DFT results

| crystal | symmetry | case | method | remark | result |
|---|---|---|---|---|---|
| trigonal Hf2SSe2Te | P3m1 | under +1.2% of biaxial strain in the (0001) plane (on the ordered crystal's own axes) | optB86b-vdW | - | density of states within about 0.4 eV of the Fermi energy 0.169 states/eV per atom |
| tetragonal HfTiCu2Si4 | P4mm | - | DFT-PBE | doubtful | density of states within about 0.4 eV of the Fermi energy 0.372 states/eV per atom |
| trigonal HfWC | P3m1 | - | DFT-PBE | - | density of states within about 0.4 eV of the Fermi energy 0.412 states/eV per atom |
| NbSTe | - | sheet | DFT-PBEsol | - | density of states within about 0.4 eV of the Fermi energy 0.620 states/eV per atom |
| orthorhombic Hg2PbSn | Cmmm | - | PW91 | - | density of states within about 0.4 eV of the Fermi energy 0.434 states/eV per atom |
| hexagonal Hf6FeSb2 | P-62m | - | DFT-PBE | - | density of states within about 0.4 eV of the Fermi energy 0.809 states/eV per atom |
| orthorhombic PdSeS | Pca2_1 | - | DFT-PBEsol | doubtful | density of states within about 0.4 eV of the Fermi energy 0.173 states/eV per atom |
| hexagonal TiAl (titanium aluminide) | P-6m2 | Pb on the Al site, 1 in 18 | DFT-r2SCAN | - | density of states within about 0.4 eV of the Fermi energy 0.984 states/eV per atom |
| A15 trimolybdenum silicide | - | W on the Mo site, 8.33% W | DFT-PBE | - | density of states within about 0.4 eV of the Fermi energy 0.469 states/eV per atom |
| monoclinic W3MoSi8 | P2/m | Ge on the Si site (site 4 of 4), 1 in 16 | r²SCAN+rVV10 | - | density of states within about 0.4 eV of the Fermi energy 0.104 states/eV per atom |
| orthorhombic V2AlO4 | Imma | - | DFT-r2SCAN | - | density of states within about 0.4 eV of the Fermi energy 0.247 states/eV per atom; electron spin polarization in an energy window around EF 99.91 %; maximum local spin moment 2.321 μ_B |
| monoclinic HfZrTi2Si8 | Cm | - | DFT (LDA) | - | density of states within about 0.4 eV of the Fermi energy 0.281 states/eV per atom |
| tetragonal WReO6 | P4/mmm | neutral interstitial H, 32-atom cell | DFT-PBEsol | - | density of states within about 0.4 eV of the Fermi energy 0.195 states/eV per atom |
| C49 hafnium disilicide | Cmcm | neutral Si monovacancy (next to 6 Hf and 2 Si), 30-atom cell | DFT-PBEsol | - | density of states within about 0.4 eV of the Fermi energy 0.239 states/eV per atom |
| cubic SnGe | F-43m | - | RPBE | - | density of states within about 0.4 eV of the Fermi energy 0.048 states/eV per atom |
| orthorhombic AlB3P2Sb2 | Cmm2 | Se on the P site, 1 in 8 | DFT-r2SCAN | - | density of states within about 0.4 eV of the Fermi energy 0.114 states/eV per atom |
| L12 Ni3Fe | Pm-3m | Mn on the Fe site, 1 in 8 | DFT-PBE | - | density of states within about 0.4 eV of the Fermi energy 0.854 states/eV per atom; electron spin polarization in an energy window around EF -52.22 %; total spin moment per cell 38.41 μ_B; maximum local spin moment 3.347 μ_B |
| Hg2PI | R3m | Se substituting for P, 25% Se | DFT-PBE | doubtful | density of states within about 0.4 eV of the Fermi energy 0.204 states/eV per atom |
| Co5Pt4Pd | P4/mmm | Au substituting for Pt (site 1 of 2), 25% Au | DFT-PBEsol | - | density of states within about 0.4 eV of the Fermi energy 1.230 states/eV per atom; electron spin polarization in an energy window around EF -63.76 %; total spin moment per cell 10.47 μ_B; maximum local spin moment 1.828 μ_B |
| RbLi2Au3 | P-3m1 | - | DFT-PBE | - | density of states within about 0.4 eV of the Fermi energy 0.251 states/eV per atom; shear modulus (VRH average) 11.96 GPa; VRH Young's modulus 31.24 GPa; maximum zone-centre vibrational frequency of the computational cell 327.1 cm^-1; VRH Poisson's ratio 0.306; speed of sound (longitudinal, polycrystalline) 2.308 km/s |
| rhombohedral MnRuO3 | R3c | - | DFT-PBE | - | density of states within about 0.4 eV of the Fermi energy 0.478 states/eV per atom; electron spin polarization in an energy window around EF 70.22 %; maximum local spin moment 3.006 μ_B |
| trigonal MoVS3Se | P3m1 | Sb on the Se site, 1 in 4 | vdW-DF2 | - | density of states within about 0.4 eV of the Fermi energy 0.471 states/eV per atom; electron spin polarization in an energy window around EF -22.47 %; maximum local spin moment 0.741 μ_B |
| monoclinic Pb2Ti2P3F3 | P2/m | - | DFT-PBEsol | - | density of states within about 0.4 eV of the Fermi energy 0.474 states/eV per atom |
| tetragonal InBi (indium bismuthide) | P4/nmm | - | AM05 | - | density of states within about 0.4 eV of the Fermi energy 0.330 states/eV per atom |
| Ta2W2S5Se3 | Cm | - | optB88-vdW | doubtful | density of states within about 0.4 eV of the Fermi energy 0.448 states/eV per atom |
| trigonal NbWS3Se | P3m1 | As on the S site (site 3 of 3), 16.7% As | LDA (VWN) | doubtful | density of states within about 0.4 eV of the Fermi energy 0.575 states/eV per atom |
| trigonal TiWCu | P3m1 | neutral W on the Ti site, 27-atom cell | DFT-PBEsol | - | density of states within about 0.4 eV of the Fermi energy 1.005 states/eV per atom |
| monoclinic PtPdGeSi | P2_1/m | Cu on the Pt site, 25% Cu | r²SCAN+D3(BJ)-ATM | - | density of states within about 0.4 eV of the Fermi energy 0.281 states/eV per atom |
| monoclinic W3Mo2Si10 | C2/m | - | PW91 | - | density of states within about 0.4 eV of the Fermi energy 0.122 states/eV per atom |
| WN | P63/mmc | Bi substituting for W (site 1 of 2), 25% Bi | r²SCAN+rVV10 | - | density of states within about 0.4 eV of the Fermi energy 0.339 states/eV per atom |
| tetragonal Cu3AsSe4 | I-42m | Sb on the As site, 1 in 4 | DFT-PBE | - | density of states within about 0.4 eV of the Fermi energy 0.380 states/eV per atom |
| zincblende manganese mononitride | F-43m | - | DFT (LDA) | - | density of states within about 0.4 eV of the Fermi energy 0.916 states/eV per atom |